{"formula": "NiNbHfSi2", "sg": "C2/m", "case": "neutral native Hf interstitial, 30-atom supercell", "xc": "HSE", "near-Fermi-level density of states (DOS, window half-width ≈ 0.4 eV) [states/eV per atom]": 0.326}